clean β-Si3N4(0001) slab, Si atom (bonded to H and 3 Cl, and to N of the surface) of intact adsorbed SiHCl3, surface coverage 0.67 nm⁻² | r2SCAN on r2SCAN+rVV10 geometries (remark: the surface is metastable, as it has a lower form; at best metastable, as a reacted form is lower) | Bader charge of Si (ground state): 2.78 e